{"compound": "CaMgO4", "space_group": "P21/c", "method": "hybrid DFT (HSE06)", "computed band gap [eV]": 5.9}
{"compound": "ordered Sb2SSe0.5Te1.5", "space_group": "Cm", "method": "r2SCAN+D3(BJ)", "computed band gap [eV]": 0.8}
{"compound": "MgZrSb (001)", "space_group": "P4/nmm", "system": "14.7-Å-thick slab", "method": "WC", "computed band gap [eV]": 0.0}
{"compound": "Sr2Pt2Al3", "space_group": "C2/m", "method": "HISS", "computed band gap [eV]": 0.0}
{"compound": "NbSi2C3 (100)", "space_group": "Imm2", "system": "9.4-Å-thick slab", "method": "HSEsol", "computed band gap [eV]": 0.0}
{"compound": "RbMgSb (100)", "space_group": "P4/nmm", "system": "12.1-Å-thick slab", "method": "HSEsol+SOC", "computed band gap [eV]": 1.3}
{"compound": "SrMgCdSbBi", "space_group": "Cm", "method": "GW (G0W0@PBE)", "computed band gap [eV]": 0.7}
{"compound": "CsBi2F7 (100)", "space_group": "Cmmm", "system": "14.5-Å-thick slab", "method": "OFR2", "computed band gap [eV]": 3.5}
{"compound": "YHfNi", "space_group": "P4/nmm", "method": "HSE12", "computed band gap [eV]": 0.0}
{"compound": "Ba2PtNi (11-20)", "space_group": "R3m", "system": "4.3-Å-thick slab", "method": "hybrid DFT (HSE06)", "computed band gap [eV]": 0.0}
{"compound": "ZrPd2Al5", "system": "(100) slab, ≈10-Å-thick layer with the outermost Al substituted by Cd, indices in the ordered crystal's lattice basis", "method": "hybrid DFT (HSE06)", "computed band gap [eV]": 0.0}
{"compound": "BaCuSnSb", "space_group": "Cmcm", "method": "HISS", "computed band gap [eV]": 0.0}
{"compound": "BaPdZnSb2 (110)", "space_group": "P4/nmm", "system": "4.8-Å-thick slab", "method": "HSE03+SOC", "computed band gap [eV]": 0.0}
{"compound": "Li2RaSnSe4 (100)", "space_group": "I-42m", "system": "3.6-Å-thick slab", "method": "TASK", "computed band gap [eV]": 3.0}
{"compound": "dehydroxylated pyrophyllite (Al2Si4O11)", "space_group": "P-1", "method": "HSE06+D3(BJ)", "computed band gap [eV]": 6.1}
{"compound": "La4RuIr", "space_group": "Cmmm", "method": "HISS+SOC", "computed band gap [eV]": 0.0}
{"compound": "Ag2HgSiSe2Te2", "space_group": "C2", "method": "DFT (r2SCAN)", "computed band gap [eV]": 0.7}
{"compound": "Mg3Y2Au4", "system": "(10-10) slab, thickness: approx. 8 Å, indexing: ordered cell", "method": "HSE12", "computed band gap [eV]": 0.0}
{"compound": "ScHfAg4", "space_group": "P4/mmm", "method": "LDA (VWN)", "computed band gap [eV]": 0.0}
{"compound": "BiSbV2O8", "space_group": "I-4", "method": "RS-DDH", "computed band gap [eV]": 2.8}
{"compound": "ScHfIr2", "space_group": "P4/mmm", "method": "DFT (r2SCAN)", "computed band gap [eV]": 0.0}
{"compound": "CdInSbSe", "system": "(11-20) slab, ≈9-Å-thick layer with the outermost Sb substituted by Bi, indices in the ordered crystal's lattice basis", "method": "hybrid DFT (HSE06)", "computed band gap [eV]": 1.7}
{"compound": "LuNbO4 (110)", "space_group": "C2/m", "system": "11.3-Å-thick slab", "method": "DFT-PBEsol", "computed band gap [eV]": 3.7}
{"compound": "Cu3AgGa2Al2Te8", "space_group": "C2", "method": "hybrid DFT (HSE06)", "computed band gap [eV]": 1.0}
{"compound": "Ti2CoIrAs2", "space_group": "P-4m2", "method": "optB88-vdW", "computed band gap [eV]": 1.0}
{"compound": "GaGe2Bi (110)", "space_group": "I-42d", "system": "10.6-Å-thick slab", "method": "WC", "computed band gap [eV]": 0.0}
{"compound": "HfPt2Cu", "space_group": "Pmmn", "method": "DFT-PBEsol", "computed band gap [eV]": 0.0}
{"compound": "WNi2Pt4Cu5", "space_group": "Cm", "method": "DFT-PBEsol", "computed band gap [eV]": 0.0}
{"compound": "ThZn4", "space_group": "I4/mmm", "method": "r2SCAN+SOC", "computed band gap [eV]": 0.0}
{"compound": "In4NPAs2", "space_group": "Pmm2", "method": "M06-SX", "computed band gap [eV]": 0.0}
{"compound": "AuCuF6", "space_group": "P21/c", "method": "DFT (r2SCAN)", "remark": "doubtful: the gap is so narrow that the bands may be crossed or inverted", "computed band gap [eV]": 0.1}
{"compound": "Sr2CuFeO3S (100)", "space_group": "P4/nmm", "system": "5.8-Å-thick slab", "method": "hybrid DFT (HSE06)", "remark": "doubtful: a reported test of magnetic order or of stability may not show what is said of it", "computed band gap [eV]": 0.8}